Simulation summary

TaIr8 in I4/mmm; BLYP (remark: doubtful: it includes the strain energy of another functional's geometry); enthalpy of formation: -0.23 eV atom⁻¹
Co6Pt2Ni in C2/m; r2SCAN (remark: doubtful: it includes the strain energy of another functional's geometry); enthalpy of formation: -0.07 eV atom⁻¹
B-type Y2O3; r2SCAN+rVV10; enthalpy of formation: -3.92 eV atom⁻¹; vs measured: Y2O3 (C-type, Ia-3): formation enthalpy -1905 kJ/mol, or -3.949 eV/atom
Fe3Ni5 in Cmmm; r2SCAN; enthalpy of formation: -0.10 eV atom⁻¹